Calculated properties

| Compound | Case | Method | Remark | Result |
|---|---|---|---|---|
| O on N's site with added H near the interface of pseudomorphic Al0.25Ga0.75N on GaN(0001) | 3.4 Å into the Al0.25Ga0.75N from interface 1, the Ga face, (0001), of GaN against Al0.25Ga0.75N | TASK | one site in one model; its depth differs with its charge; the same calculation in HSE06 missed its lab check | (+2/0) charge transition level above the VBM of GaN 2.01 eV |
| initially bare Ge(100), with buckled dimers (p(2×2)), then modified (added O: 3.1 per nm²) | recoil ejection of O from the surface, kick along the outward normal to the O atom, which has 2 O-Ge bonds to the surface and lies 0.13 Å below the highest atom, 1.28 nm² cell at 0 K, one trajectory after a recoil of 7.963 eV | r2SCAN molecular dynamics | - | magnetization integrated over the atomic spheres of the O at 66.34 fs 1.28 Bohr magnetons; magnetization integrated over the atomic spheres of the O at 86.48 fs 1.36 Bohr magnetons |